DFT results

Within r2SCAN ΔSCF on r2SCAN+rVV10 geometries, an F atom (bonded to Al of the surface; F-surface Al 1.66 Å) of reacted NF3 (split into N (on N) and 3 × F (on Al)) on bare AlN(10-10) (coverage 1.08 per nm²) (remark: its lab check passed, but had no case like this; other products may be lower) is found to have a core-level F 1s binding energy (from the vacuum level of the adsorbate-free surface, calibrated to one measured line) of 688.40 eV. Within HSE06 ΔSCF on r2SCAN+rVV10 geometries, an F atom (bonded to Mo) of intact adsorbed MoF6 on hydroxylated α-Al2O3(0001), with 15.3 bridging OH per nm² (coverage 0.73 per nm²) (remark: its lab check passed, but had no case like this; a bond of the surface opens; less sure, as electrons probably drifted into a level that the hole pulls down; a charge-transfer final state, so the main line may lie higher) is found to have a core-level F 1s binding energy (from the vacuum level of the adsorbate-free surface, calibrated to one measured line) of 689.54 eV. An F atom (in F5H5HfN3W; bonded to W and Hf) of the adsorbed product of the step Hf-N-H* + WF6 → Hf-N-WF5* + HF (earlier: HfCl4 binds at N-H and loses Cl as HCl, then NH3 replaces the grafted group's Cl with NH2, releasing HCl (three times)) on β-Si3N4(0001) with 6.0 NH2 and 6.0 NH per nm² (coverage 0.67 per nm²) was studied in PBEsol ΔSCF on r2SCAN+rVV10 geometries (remark: its lab check passed, but had no case like this; the product may have lower forms), where its core-level F 1s binding energy (from the vacuum level of the adsorbate-free surface, calibrated to one measured line) equals 688.87 eV. Within PBEsol ΔSCF on r2SCAN+rVV10 geometries, an F atom (bonded to Mo, and to Ti of the surface; one of 4 alike) of intact adsorbed MoF6 on bare TiN(100) (coverage 0.86 per nm²) (remark: its lab check passed, but had no case like this) is found to have a core-level F 1s binding energy (from the Fermi level, calibrated to one measured line) of 684.50 eV. Within PBEsol ΔSCF on r2SCAN+rVV10 geometries, an F atom (in C5HF6O2; bonded to C; one of 6 alike) of reacted hexafluoroacetylacetone (enol) (split into C5HF6O2 (on Hf) and H (on O)) on hydroxylated monoclinic HfO2(-111) surface (2.3 terminal OH/nm², 2.3 bridging OH/nm²) (adsorption density 0.76 nm⁻²) (remark: its lab check passed, but had no case like this; other products may be lower) is found to have a core-level F 1s binding energy (from the vacuum level of the adsorbate-free surface, calibrated to one measured line) of 693.42 eV. An F atom (bonded to Si of the surface; one of 2 alike) of reacted F2 (split into 2 × F (on Si)) on bare Si(100), with buckled dimers (p(2×2)) (coverage 0.85 per nm²) was studied in HSE06 ΔSCF on r2SCAN+rVV10 geometries (remark: other products may be lower), where its core-level F 1s binding energy (from the vacuum level of the adsorbate-free surface, calibrated to one measured line) equals 690.29 eV. Within HSE06 ΔSCF on r2SCAN+rVV10 geometries, an F atom (bonded to Hf, and to Si of the surface) of intact adsorbed HfF4 on dried a-SiO2 slab with a free OH coverage of 1.4 nm⁻² and strained Si exposed at the surface (adsorption density 0.69 nm⁻²) (remark: its lab check passed, but had no case like this; one small patch, and a learned potential made the glass; the surface is metastable, as it has a lower form; partly dissociated, with a bond stretched by over 18%; at best metastable, as a reacted form is lower) is found to have a core-level F 1s binding energy (from the vacuum level of the adsorbate-free surface, calibrated to one measured line) of 692.75 eV. Within PBEsol ΔSCF on r2SCAN+rVV10 geometries, an F atom (bonded to Al and Ru of the surface) of reacted HF (split into F (on Al and Ru) and H (on Ru)) on clean RuAl(110) (adsorption density 1.00 nm⁻²) (remark: its lab check passed, but had no case like this; other products may be lower) is found to have a core-level F 1s binding energy (from the Fermi level, calibrated to one measured line) of 684.30 eV. An added F atom (bonded to 2 Al at 1.83 to 1.85 Å with an angle of 131°; 0.9 Å into the amorphous Al2O3 from the interface) at an O vacancy with added F (charge +1; 0.9 Å into the amorphous Al2O3 from the interface) in a stack of a-Al2O3 on (-201)-oriented β-Ga2O3 was studied in PBEsol ΔSCF on HSE06 geometries (remark: atoms' shifts narrowly missed their lab check; one small model of the interface; the glass has partly ordered), where its core-level F 1s binding energy (from the valence band maximum of β-Ga2O3, calibrated to one measured line) equals 685.81 eV. Within HSE06 ΔSCF on r2SCAN+rVV10 geometries, an F atom (in C5HF6O2; bonded to C; one of 6 alike) of reacted hexafluoroacetylacetone (enol) (split into C5HF6O2 (on Ti) and H (on O)) on bare anatase TiO2(101) (coverage 0.86 per nm²) (remark: its lab check passed, but had no case like this; other products may be lower) is found to have a core-level F 1s binding energy (from the vacuum level of the adsorbate-free surface, calibrated to one measured line) of 693.48 eV. An F atom (bonded to W, and to In of the surface; one of 2 alike) of intact adsorbed WF6 on a-InGaZnO4 (6.9 OH/nm²) (adsorption density 0.86 nm⁻²) was studied in r2SCAN ΔSCF on r2SCAN+rVV10 geometries (remark: its lab check passed, but had no case like this; one small patch, and a learned potential made the glass; the surface is metastable, as it has a lower form; a bond of the surface opens), where its core-level F 1s binding energy (from the vacuum level of the adsorbate-free surface, calibrated to one measured line) equals 689.79 eV. Within r2SCAN ΔSCF on HSE06 geometries, an added F atom (bonded to 2 Hf at 2.06 to 2.26 Å with an angle of 119°; 2.7 Å into the amorphous HfO2 from the interface) at an O vacancy with added 2 F (charge +2; 0.9 Å into the amorphous HfO2 from the interface) in a stack of amorphous HfO2 on amorphous InGaZnO4 (remark: atoms' shifts narrowly missed their lab check; one small model of the interface; includes a wider rearrangement of the stack; atoms move off their sites) is found to have a core-level F 1s binding energy (from the valence band maximum of amorphous InGaZnO4, calibrated to one measured line) of 683.12 eV.